Mg4Ag2Au3 (C2/m) | r²SCAN | states at the Fermi level 0.28 per eV per atom
KRhH2F8 (P-1) | r2SCAN+rVV10 | electron mass (along [1−10]) 50 m_e
WNiP (P-62m) | r²SCAN | plasma frequency 2.90 eV | rms Fermi velocity 2.12 ×10⁵ m/s | resistivity times mean free path 15.7 ×10⁻¹⁶ Ω m² | lowest plasma frequency 2.87 eV | highest plasma frequency 2.97 eV | resistivity times mean free path along best axis 15.5 ×10⁻¹⁶ Ω m²
Pd2AgBi2 (Immm) | r²SCAN | width of hyperbolic range 0.00 eV | mean interband ε2 from 800 to 2500 nm 38
Ti4WAl3 (P4/mmm) | r²SCAN | mean Bader basin volume (Ti) 11.7 Å³ | mean Bader basin volume (W) 25.7 Å³ | mean Bader basin volume (Al) 18.3 Å³
Zr2Co2Al (P4/mbm) | r²SCAN | mean Bader basin volume (Zr) 14.4 Å³ | mean Bader basin volume (Co) 18.0 Å³ | mean Bader basin volume (Al) 17.5 Å³
Rb2CdZnP2 (P-6m2) | r2SCAN+rVV10 | electrons per atom (filled shells, Rb 4p) 6.0 | band centre from the valence band top (filled shells, Rb 4p) -12.16 eV | electrons per atom (filled shells, Cd 4d) 9.9 | band centre from the valence band top (filled shells, Cd 4d) -8.97 eV | electrons per atom (filled shells, Zn 3d) 10 | band centre from the valence band top (filled shells, Zn 3d) -7.42 eV
YMg4Rh5 (P4/mmm) | r²SCAN | field gradient Vzz (Y) -4.20 ×10²¹ V/m² | field gradient's asymmetry (Y) 0.00
Sr2AuUS5 (Cmc21) | r²SCAN | site moments (U) 1.48 μB
Mg2Pt5Au (Pbam) | r²SCAN | plasma frequency 4.50 eV | rms Fermi velocity 3.88 ×10⁵ m/s | resistivity times mean free path 10.7 ×10⁻¹⁶ Ω m² | lowest plasma frequency 4.15 eV | highest plasma frequency 4.71 eV | resistivity times mean free path along best axis 9.93 ×10⁻¹⁶ Ω m²
FePd6Ag (P4/mmm) | r²SCAN | elastic constant (C11) 207 GPa | elastic constant (C12) 157 GPa | elastic constant (C13) 148 GPa | elastic constant (C33) 214 GPa | elastic constant (C44) 77.4 GPa | elastic constant (C66) 81.8 GPa
Li2Tl3Br5 (Immm) | r2SCAN+rVV10 shifted to the HSE06 gap | onset of direct absorption at 1 per μm 3.33 eV | calculated onset above band gap 0.00 eV | onset of direct absorption at 10 per μm 4.15 eV | direct absorption at 589 nm 0.00 per μm | efficiency of an ideal solar cell 0.5 μm thick by direct absorption 2.0 %